## Mg2Zn2S2SeTe (space group Pm)
PBEsol+D3(BJ) results
hole effective mass m$_h$* harmonically averaged over directions: 0.400 mₑ
Zn$_4$S$_2$SeTe–Mg$_4$S$_2$SeTe mixing energy (Pm endmembers as reference): -6.392 meV per atom